We ran DFT (r2SCAN) on a (110)-oriented Fe2CaSiC surface in Cmcm, orthorhombic and found that its work function is 2.69 eV.